CH3CH2I* dissociating into C2H5* and I* on Mo (110) precovered with 1.1 methylbenzene per square nanometre, 1.75 nm² surface supercell
functional: r2SCAN+rVV10//rev-vdW-DF2
remark: the same calculation in rev-vdW-DF2 missed its lab check on clean surfaces' barriers; any barrier to entering the layer is left out; further bonds break past the saddle
transition-state level on the energy profile, with the gas-phase reactant as zero: -1.30 eV

the reaction N2H4* → 2 NH2* on Ru(0001) precovered with 5.9 C2H5 per nm², 1.02 nm² cell
functional: rev-vdW-DF2
remark: this method missed its lab check on clean surfaces' barriers; any barrier to entering the layer is left out
transition-state level on the energy profile, with the gas-phase reactant as zero: -0.20 eV

reaction Rh(acac)(cod)* → Rh(acac)* + cod* on Rh(211) precovered with 5.6 CH3 per nm², 1.78 nm² cell, acac: acetylacetonate, cod: 1,5-cyclooctadiene
functional: RPBE//rev-vdW-DF2
remark: the layer rearranges into a higher form than its reference, and a lower one may exist; a lower path may have been missed; DFT didn't follow the whole path
transition-state level on the energy profile, with the gas-phase reactant as zero: 6.53 eV

reaction (CH3)2NNH2* → N(CH3)2* + NH2* on Ir(111) precovered with 1.9 hfac per nm², 1.61 nm² cell, hfac: hexafluoroacetylacetonate
functional: r2SCAN+rVV10//rev-vdW-DF2
remark: the same calculation in rev-vdW-DF2 missed its lab check on clean surfaces' barriers; any barrier to entering the layer is left out
transition-state level on the energy profile, with the gas-phase reactant as zero: -2.15 eV